FeCo2PdNi4 (P-4m2, #115) by PBEsol+DMFT -> largest local d moment surviving at long times in the paramagnet 2.299 Bohr magnetons, highest instantaneous on-site magnetic moment of the d electrons 2.623 Bohr magnetons
ScTiN2 (P4/mmm) by PBEsol+DMFT -> largest local d moment surviving at long times in the paramagnet 0.091 Bohr magnetons, highest instantaneous on-site magnetic moment of the d electrons 1.400 Bohr magnetons, QP mass enhancement 1.162
Sr3FeBi2O9 (P-3m1, #164) by PBEsol+DMFT -> largest local d moment surviving at long times in the paramagnet 4.432 Bohr magnetons, highest instantaneous on-site magnetic moment of the d electrons 4.500 Bohr magnetons
Cr5Fe (Cmmm) by PBEsol+DMFT -> largest local d moment surviving at long times in the paramagnet 1.106 Bohr magnetons, highest instantaneous on-site magnetic moment of the d electrons 2.000 Bohr magnetons, QP mass enhancement 1.926
Rh5Ni (Cmmm, #65) by PBEsol+DMFT -> largest local d moment surviving at long times in the paramagnet 0.248 Bohr magnetons, highest instantaneous on-site magnetic moment of the d electrons 1.320 Bohr magnetons, QP mass enhancement 1.375
Mn2Ag3Al (P4mm, #99) by PBEsol+DMFT -> largest local d moment surviving at long times in the paramagnet 3.802 Bohr magnetons, highest instantaneous on-site magnetic moment of the d electrons 3.891 Bohr magnetons
VRe2 (Fd-3m, #227), cell parameters taken from VMn2 by PBEsol+DMFT -> largest local d moment surviving at long times in the paramagnet 0.302 Bohr magnetons, highest instantaneous on-site magnetic moment of the d electrons 1.840 Bohr magnetons, QP mass enhancement 1.193
VAg2 (Cmcm, #63) by PBEsol+DMFT -> largest local d moment surviving at long times in the paramagnet 2.884 Bohr magnetons, highest instantaneous on-site magnetic moment of the d electrons 3.204 Bohr magnetons
HfFe6Ir (P4/mmm, #123) by PBEsol+DMFT -> largest local d moment surviving at long times in the paramagnet 2.119 Bohr magnetons, highest instantaneous on-site magnetic moment of the d electrons 2.534 Bohr magnetons
ZrRu2Sn (Fm-3m, #225) by PBEsol+DMFT -> largest local d moment surviving at long times in the paramagnet 0.050 Bohr magnetons, highest instantaneous on-site magnetic moment of the d electrons 1.438 Bohr magnetons
FeWS2Se2 (C2/m, #12), cell parameters taken from SnWS2Se2 by PBEsol+DMFT -> largest local d moment surviving at long times in the paramagnet 2.898 Bohr magnetons, highest instantaneous on-site magnetic moment of the d electrons 3.045 Bohr magnetons
HfRh4In2Si (P4/mmm, #123), biaxial ε∥ = -2%, (001) plane by PBEsol+DMFT -> largest local d moment surviving at long times in the paramagnet 0.022 Bohr magnetons, highest instantaneous on-site magnetic moment of the d electrons 1.179 Bohr magnetons, QP mass enhancement 1.069
KMoBr6 (R-3m, #166) by PBEsol+DMFT -> largest local d moment surviving at long times in the paramagnet 1.002 Bohr magnetons, highest instantaneous on-site magnetic moment of the d electrons 1.909 Bohr magnetons, QP mass enhancement 1.774
Co6PdCu (Pmm2) by PBEsol+DMFT -> largest local d moment surviving at long times in the paramagnet 0.898 Bohr magnetons, highest instantaneous on-site magnetic moment of the d electrons 1.649 Bohr magnetons, QP mass enhancement 2.300
Sc3Ag3VS8 (R-3m) by PBEsol+DMFT -> largest local d moment surviving at long times in the paramagnet 1.294 Bohr magnetons, highest instantaneous on-site magnetic moment of the d electrons 2.008 Bohr magnetons, QP mass enhancement 2.090
CaMnTeSO8 (P3m1, #156), cell parameters taken from CaMgTeSO8 by PBEsol+DMFT -> largest local d moment surviving at long times in the paramagnet 4.800 Bohr magnetons, highest instantaneous on-site magnetic moment of the d electrons 4.821 Bohr magnetons
MnPd2Zn (Fm-3m) by PBEsol+DMFT -> largest local d moment surviving at long times in the paramagnet 3.843 Bohr magnetons, highest instantaneous on-site magnetic moment of the d electrons 3.926 Bohr magnetons
BeCu4S5 (R3m) by PBEsol+DMFT -> largest local d moment surviving at long times in the paramagnet 0.032 Bohr magnetons, highest instantaneous on-site magnetic moment of the d electrons 0.562 Bohr magnetons, QP mass enhancement 1.037
Co5Si3 (Cmmm, #65) by PBEsol+DMFT -> largest local d moment surviving at long times in the paramagnet 0.291 Bohr magnetons, highest instantaneous on-site magnetic moment of the d electrons 1.404 Bohr magnetons, QP mass enhancement 1.483
Fe4Ti3Si (Im-3m, #229), P = 15 GPa by PBEsol+DMFT -> largest local d moment surviving at long times in the paramagnet 0.054 Bohr magnetons, highest instantaneous on-site magnetic moment of the d electrons 1.613 Bohr magnetons, QP mass enhancement 1.249
Pd2BiSbAs2 (P21, #4) by PBEsol+DMFT -> largest local d moment surviving at long times in the paramagnet 0.009 Bohr magnetons, highest instantaneous on-site magnetic moment of the d electrons 0.815 Bohr magnetons, QP mass enhancement 1.009
V2Si5C7 (R3m, #160) by PBEsol+DMFT -> largest local d moment surviving at long times in the paramagnet 0.312 Bohr magnetons, highest instantaneous on-site magnetic moment of the d electrons 1.714 Bohr magnetons, QP mass enhancement 1.231
Ba2PtPdSn4 (Amm2, #38) by PBEsol+DMFT -> largest local d moment surviving at long times in the paramagnet 0.014 Bohr magnetons, highest instantaneous on-site magnetic moment of the d electrons 0.657 Bohr magnetons, QP mass enhancement 1.002
SrNiMnGe2 (I-4m2), -0.5% biaxial strain in the (110) plane by PBEsol+DMFT -> largest local d moment surviving at long times in the paramagnet 2.455 Bohr magnetons, highest instantaneous on-site magnetic moment of the d electrons 2.938 Bohr magnetons
1T-Nb2CS2 (P-3m1, #164), P = 1.5 GPa by PBEsol+DMFT -> largest local d moment surviving at long times in the paramagnet 0.000 Bohr magnetons, highest instantaneous on-site magnetic moment of the d electrons 1.660 Bohr magnetons, QP mass enhancement 1.046
Ni5AgSe (P4/mmm) by PBEsol+DMFT -> largest local d moment surviving at long times in the paramagnet 0.308 Bohr magnetons, highest instantaneous on-site magnetic moment of the d electrons 1.013 Bohr magnetons, QP mass enhancement 1.892
PrCuO3 (R-3c, #167) by PBEsol+DMFT -> largest local d moment surviving at long times in the paramagnet 0.132 Bohr magnetons, highest instantaneous on-site magnetic moment of the d electrons 0.942 Bohr magnetons, QP mass enhancement 1.347
Ba2HfNbO6 (Fm-3m), +3% biaxial strain in the (111) plane, other dimensions held by PBEsol+DMFT -> largest local d moment surviving at long times in the paramagnet 0.504 Bohr magnetons, highest instantaneous on-site magnetic moment of the d electrons 1.489 Bohr magnetons, QP mass enhancement 1.597
VMnFeMg (P-43m) by PBEsol+DMFT -> largest local d moment surviving at long times in the paramagnet 2.771 Bohr magnetons, highest instantaneous on-site magnetic moment of the d electrons 3.134 Bohr magnetons
V6NiGa (Pm-3), on the lattice of Mo6NiGa by PBEsol+DMFT -> largest local d moment surviving at long times in the paramagnet 0.583 Bohr magnetons, highest instantaneous on-site magnetic moment of the d electrons 2.025 Bohr magnetons, QP mass enhancement 1.613
TiCuFeAl (F-43m, #216) by PBEsol+DMFT -> largest local d moment surviving at long times in the paramagnet 0.641 Bohr magnetons, highest instantaneous on-site magnetic moment of the d electrons 1.777 Bohr magnetons, QP mass enhancement 1.613
VMoB2 (Pm, #6) by PBEsol+DMFT -> largest local d moment surviving at long times in the paramagnet 0.150 Bohr magnetons, highest instantaneous on-site magnetic moment of the d electrons 1.764 Bohr magnetons, QP mass enhancement 1.153